Simulation summary

When Nb substituting for Si in SiO2 in P6322 (1 in 12) is calculated with DFT (r2SCAN) (remark: doubtful: the cell's symmetry or starting geometry may have kept it from a lower structure), the substitution energy is 2.72 eV.

When a Bi dopant on a Sb site (4-fold site) in Sr<sub>2</sub>Pd<sub>4</sub>PSb<sub>3</sub> in P-4m2 (substituted fraction x = 1/12) is calculated with OFR2 (remark: doubtful: it includes the strain energy of another functional's geometry), the substitution energy is 0.59 eV.

When Si substituting for Ge in TaGe in P213 (1 in 16) is calculated with DFT (PBEsol), the substitution energy is -0.27 eV.

We ran hybrid DFT (HSE06) on an Al dopant on a Ga site (site 2 of 3) in Y<sub>2</sub>RuNi<sub>3</sub>Ga<sub>4</sub> in P-4m2 (substituted fraction x = 1/16) and found that its substitution energy is -0.07 eV.

When a Zr dopant on a Sr site (site 1 of 2) in Sr<sub>2</sub>IrZn in R3m (substituted fraction x = 1/14) is calculated with DFT (r2SCAN), the substitution energy is 0.41 eV.

When a P dopant on a Te site (3-fold site) in Sb<sub>4</sub>Te<sub>3</sub> in R-3m (substituted fraction x = 1/12) is calculated with r²SCAN+D3(BJ), the substitution energy is 0.54 eV.

When Fe substituting for Mo in TiTaMoRh in F-43m (1 in 8) is calculated with PET-OMat-S (machine-learned potential), the substitution energy is 0.27 eV.

When a Ge dopant on a Si site (site 2 of 4) in Pd<sub>3</sub>NiSi<sub>4</sub> in Pm (substituted fraction x = 1/16) is calculated with DFT (r2SCAN), the substitution energy is 0.28 eV.

We ran DFT (r2SCAN) on an Y dopant on a Sr site in SrMg<sub>6</sub>Al<sub>2</sub> in P4/mmm (substituted fraction x = 1/4) and found that its substitution energy is -0.03 eV.

We ran DFT (PBEsol) on Cd substituting for Ag in AgCN4H4 in P-1 (1 in 4) (remark: doubtful: it includes the strain energy of another functional's geometry) and found that its substitution energy is 0.36 eV.

When Co substituting for Zn in ilmenite-type ZnTiO3 in R-3 (1 in 8) is calculated with OFR2 (remark: doubtful: it includes the strain energy of another functional's geometry), the substitution energy is 1.19 eV.

When O substituting for N (next to 3 Nb and 3 Ta) in TaNb2CN2 in P-6m2 (1 in 16) is calculated with MACE-MPA-0 (machine-learned potential), the substitution energy is -0.81 eV.

We ran DFT (PBEsol) on C substituting for As (site 6 of 6) in InAl2As3 in P1 (1 in 12) and found that its substitution energy is 2.61 eV.

We ran DFT (r2SCAN) on a Cd dopant on a Ga site in Au<sub>2</sub>GaSn<sub>2</sub> in Cmc2<sub>1</sub> (substituted fraction x = 1/6) and found that its substitution energy is 0.33 eV.

When a Ba dopant on a Cs site (site 1 of 2) in Cs<sub>3</sub>RhF<sub>6</sub> in R-3 (substituted fraction x = 1/9) is calculated with SOGGA11 (remark: doubtful), the substitution energy is -0.95 eV.

When a Co dopant on a Ge site in GeS<sub>2</sub> in P4<sub>2</sub>/nmc (substituted fraction x = 1/8) is calculated with rev-vdW-DF2 (remark: doubtful), the substitution energy is 1.22 eV.

We ran rVV10 on a Ga dopant on a Ta site in gamma′-TaCo<sub>3</sub> (substituted fraction x = 1/8) and found that its substitution energy is 1.23 eV.

We ran r²SCAN+rVV10 on a Ge dopant on a Sn site in Ta<sub>2</sub>SnO<sub>6</sub> in C2/c (substituted fraction x = 1/4) and found that its substitution energy is 0.58 eV.

We ran DFT (LDA) on a Zr dopant on a Ca site in CaMgLa<sub>2</sub> in P4/mmm (substituted fraction x = 1/8) (remark: doubtful: it includes the strain energy of another functional's geometry) and found that its substitution energy is 0.73 eV.

We ran PET-MAD-S 1.6 (machine-learned potential) on Bi substituting for Zr (next to 6 Te) in Zr3Se2Te4 in P-3m1 (1 in 12) (remark: doubtful: it includes the strain energy of another functional's geometry) and found that its substitution energy is 3.34 eV.

We ran DFT (r2SCAN) on Al substituting for Zn in RuZn4 in I4/m (1 in 20) and found that its substitution energy is -0.66 eV.

When Ge substituting for Al (site 2 of 2) in La12AgAl3 in P4/mmm (1 in 6) is calculated with hybrid DFT (HSE06), the substitution energy is -0.77 eV.

When a Pt dopant on an Ir site (next to 6 Hf, 4 Ir and 2 Mg) in MgHf<sub>5</sub>Ir<sub>6</sub> in C2/m (substituted fraction x = 1/12) is calculated with r²SCAN+rVV10, the substitution energy is 0.05 eV.

When a Ba dopant on a Rb site (10-fold site) in Rb<sub>5</sub>CoTeO<sub>2</sub> in P4/mmm (substituted fraction x = 1/20) is calculated with TM (remark: doubtful: it includes the strain energy of another functional's geometry), the substitution energy is -0.41 eV.